First-principles data

hybrid DFT (HSE06) run on V_O–2H complex near the interface of the HfO₂/SiO₂ stack with Si₀.₇₅Ge₀.₂₅(001) strained to Si, 1.3 Å inside the amorphous SiO₂ layer, measured from interface 1 with the upper (001) face of Si₀.₇₅Ge₀.₂₅ (remark: one site in one model; not checked against measurements) finished: binding energy (positive if bound) relative to 2 separate atoms of interstitial H 1.2 Å into the amorphous SiO2 (Fermi level at the VBM of Si0.75Ge0.25) = 2.21 eV, binding energy (positive if bound) relative to 2 separate atoms of interstitial H 1.2 Å into the amorphous SiO2 (Fermi level at mid-gap of Si0.75Ge0.25) = 1.30 eV, binding energy (positive if bound) relative to 2 separate atoms of interstitial H 1.2 Å into the amorphous SiO2 (Fermi level at the CBM of Si0.75Ge0.25) = 0.38 eV